Simulation summary

compound  symmetry  system  functional  result
AgMgAs  F-43m  no spin  r²SCAN  D_calc 5.70 g/cc; cohesive energy (E_coh) 2.74 eV per atom; density of states at the Fermi energy 0.05 per eV per atom
CrTi2Si6  C222  -  r²SCAN  D_calc 4.43 g/cc; ΔE vs. competing phases 62 meV per atom; cohesive energy (E_coh) 4.93 eV per atom; density of states at the Fermi energy 0.33 per eV per atom